Calculated properties

gaseous B2(OH)4, name: tetrahydroxydiboron
functional: G0W0@ωB97X-D3(BJ)//ωB97X-D3(BJ)
remark: not checked against measurements
binding energy of occupied level 11, counted from the highest, with levels of like energy grouped: 31.7 eV
binding energy of occupied level 12, counted from the highest, with levels of like energy grouped: 32.6 eV

gaseous BMe2(NHMe), name: dimethyl(methylamino)borane
functional: G0W0@ωB97X-D3(BJ)//ωB97X-D3(BJ)
remark: not checked against measurements
binding energy of occupied level 11, counted from the highest, with levels of like energy grouped: 21.7 eV
binding energy of occupied level 12, counted from the highest, with levels of like energy grouped: 22.1 eV
binding energy of occupied level 13, counted from the highest, with levels of like energy grouped: 22.7 eV
binding energy of occupied level 14, counted from the highest, with levels of like energy grouped: 27.7 eV

gaseous SiH3(iPr), name: isopropylsilane
functional: G0W0@ωB97X-D3(BJ)//ωB97X-D3(BJ)
remark: not checked against measurements
binding energy of occupied level 11, counted from the highest, with levels of like energy grouped: 22.5 eV
binding energy of occupied level 12, counted from the highest, with levels of like energy grouped: 25.0 eV